Computed values

C10H8N2O5 (space group Ima2, orthorhombic)
functional: r²SCAN+rVV10
m_h* (∥ a): 1.5 mₑ
hole effective mass along b: 2.1 mₑ

Al2Ca3P4 (space group C2/c, monoclinic)
functional: r²SCAN
c-axis hole mass m_h,c: 0.22 mₑ
hole effective mass along b: 0.71 mₑ
m_h* (∥ a): 1.1 mₑ

ZrZn2F8 (space group C2/m, monoclinic)
functional: r²SCAN
m_h* (4° from c*): 1.7 mₑ
valence-band hole effective mass at an angle of 4° to a: 5.1 mₑ

CrInBr3 (space group P2_1/c, monoclinic)
functional: r²SCAN+U+rVV10
hole mass along an axis tilted 9° from [10−1]: 4.5 mₑ
hole effective mass at 32° from the a* axis: 9.2 mₑ
hole effective mass along b: 12 mₑ

Sr4TiRuO8 (space group Cmmm)
functional: r²SCAN
m_h* (∥ a): 1.2 mₑ
c-axis hole mass m_h,c: 1.3 mₑ

NiCr3P4O16 (space group Pm, monoclinic)
functional: r²SCAN+U
hole effective mass along b: 8.4 mₑ
c-axis hole mass m_h,c: 9.5 mₑ
m_h* (∥ a): 24 mₑ

vanadium(III) oxybromide (VOBr) (space group Pmmn, orthorhombic)
functional: r²SCAN+U+rVV10
hole effective mass along b: 2.1 mₑ
m_h* (∥ a): 2.5 mₑ
c-axis hole mass m_h,c: 35 mₑ

ordered Ba0.5Sr0.5Fe2O4 (space group Cmc2_1, orthorhombic)
functional: r²SCAN+U
m_h* (∥ a): 4.0 mₑ
c-axis hole mass m_h,c: 16 mₑ